We ran rVV10 on Mn₂NbTe₆ in C2/m, #12 and found that its lowest optical phonon at the zone centre (negative if imaginary) is -42.51 cm⁻¹.
When GaPdSr in P-62m, #189 is calculated with r²SCAN, the lowest optical phonon at the zone centre (negative if imaginary) is 32.36 cm⁻¹.
When Se₃Sr₂ in P-1, #2 is calculated with DFT-LDA, the lowest optical phonon at the zone centre (negative if imaginary) is 68.69 cm⁻¹.
We ran r2SCAN+D3(BJ) on CH₄N₂O in P2₁2₁2, #18 (under 1 GPa) and found that its lowest optical phonon at the zone centre (negative if imaginary) is 89.83 cm⁻¹.
When C10H5ClF2P2OS in P-1 is calculated with rVV10, the lowest optical phonon at the zone centre (negative if imaginary) is 28.19 cm⁻¹.
We ran PET-OMat-S (machine-learned potential) on InGa2Al2P5 in I-4m2 and found that its lowest optical phonon at the zone centre (negative if imaginary) is 66.03 cm⁻¹.
We ran SevenNet-l3i5 (machine-learned potential) on IrW₅ in Cmmm, #65 and found that its lowest optical phonon at the zone centre (negative if imaginary) is 50.68 cm⁻¹.
When Zn₂As₂O₇ (zinc pyroarsenate) in P-1, #2 is calculated with MACE-MPA-0 (machine-learned potential), the lowest optical phonon at the zone centre (negative if imaginary) is 57.73 cm⁻¹.
We ran GGA-PBEsol on niccolite (nickel monoarsenide) (biaxially strained by +3% in the (10-10) plane, cell otherwise fixed) and found that its lowest optical phonon at the zone centre (negative if imaginary) is 93.60 cm⁻¹.
When Au6Pd2Sn3Sb in Pmm2 is calculated with MACE-MPA-0 (machine-learned potential), the lowest optical phonon at the zone centre (negative if imaginary) is -37.17 cm⁻¹.
We ran PET-MAD-S 1.6 (machine-learned potential) on AgCuSiTe₄Zn in I-4, #82 and found that its lowest optical phonon at the zone centre (negative if imaginary) is 46.95 cm⁻¹.
We ran GGA-PBEsol on MoFe2Ni5 in I4/mmm (remark: doubtful) and found that its lowest optical phonon at the zone centre (negative if imaginary) is 96.96 cm⁻¹.
When B₄Co₂Cr in Immm, #71 is calculated with GGA-PBEsol, the lowest optical phonon at the zone centre (negative if imaginary) is 192.9 cm⁻¹.
We ran HSE06+D3(BJ) on C₅H₈NO₃PS in P2₁/c, #14 (under 4.5 GPa) and found that its lowest optical phonon at the zone centre (negative if imaginary) is 65.92 cm⁻¹.
When Al₂CoGaGeSc₃Sn in Ima2, #46 is calculated with PET-OMat-S (machine-learned potential), the lowest optical phonon at the zone centre (negative if imaginary) is 96.90 cm⁻¹.
We ran PET-OMAD-S (machine-learned potential) on B₆Bi in R-3m, #166 and found that its lowest optical phonon at the zone centre (negative if imaginary) is 115.9 cm⁻¹.
When CoFe₅Mn₆ in Immm, #71 is calculated with PET-OMat-S (machine-learned potential), the lowest optical phonon at the zone centre (negative if imaginary) is 141.2 cm⁻¹.
When BaGa₂Ir in Cmmm, #65 is calculated with SevenNet-0 (machine-learned potential), the lowest optical phonon at the zone centre (negative if imaginary) is 23.10 cm⁻¹.
We ran r²SCAN on BaGa2Se2Te2 in Cccm and found that its lowest optical phonon at the zone centre (negative if imaginary) is 29.10 cm⁻¹, its mean electronic relative permittivity is 6.265 and its long-wavelength refractive index (mean over directions) is 2.503.
When GaO₃Y in Imma, #74 is calculated with GGA-PBEsol, the lowest optical phonon at the zone centre (negative if imaginary) is -68.99 cm⁻¹, the mean electronic relative permittivity is 4.606 and the long-wavelength refractive index (mean over directions) is 2.146.
We ran GGA-PBEsol on W2Mo5Co in Pmmm and found that its lowest optical phonon at the zone centre (negative if imaginary) is 87.48 cm⁻¹.
When AsIrO₄ in C2/c, #15 is calculated with MACE-MPA-0 (machine-learned potential), the lowest optical phonon at the zone centre (negative if imaginary) is 28.08 cm⁻¹.
When Al₄As₆BIn in Cm, #8 is calculated with PET-MAD-S 1.6 (machine-learned potential), the lowest optical phonon at the zone centre (negative if imaginary) is 48.30 cm⁻¹.
We ran MACE-MPA-0 (machine-learned potential) on NZr₄ in Cmce, #64 and found that its lowest optical phonon at the zone centre (negative if imaginary) is 65.62 cm⁻¹.